Crystal & Space group & System & Theory & Remark & Result \\
\hline
HfYN₂ (112̄0) & R3̄m & slab thickness = 9.8 Å & GGA-PBEsol & doubtful & density of electronic states g(E) within roughly 0.2 eV on either side of the Fermi level 0.430 states/eV per atom \\
Sn₅AlGe₈Te₁₄ & Cm & two widely spaced dopants & BEEF-vdW & doubtful: it includes the strain energy of another functional's geometry & E_int of the pair (< 0 for attraction) -0.104 eV \\
SnInAuZr & Pmmm & neutral indium vacancy (V_In), supercell size: 32 atoms, reference: pure elements & r²SCAN & - & ΔEf 0.31 eV \\
MoBaSbO₆ (112̄0) & P312 & slab thickness = 10.8 Å & r²SCAN & - & average distance from each atom to its closest neighbor 1.948 angstrom; film thickness (nucleus to nucleus) 10.58 angstrom; minimum nearest-neighbour distance 1.713 angstrom \\
Y8GaTe4S3 & R-3m & neutral N interstitial, 32-atom cell & vdW-DF & - & density of electronic states g(E) within roughly 0.4 eV on either side of the Fermi level 0.387 states/eV per atom \\
In3Al2P5 & C2/m & (100) surface, 16.2 Å film & LDA & - & E_vac − EF 4.86 eV \\
Pd₄CoFe (101) & P4/mmm & slab thickness = 10.5 Å & r²SCAN & - & average distance from each atom to its closest neighbor 2.555 angstrom; film thickness (nucleus to nucleus) 9.630 angstrom; minimum nearest-neighbour distance 2.509 angstrom \\
Ga₂CoIr (110) & P4/mmm & slab thickness = 8.3 Å & r2SCAN+rVV10 & - & calculated Eg 0.00 eV \\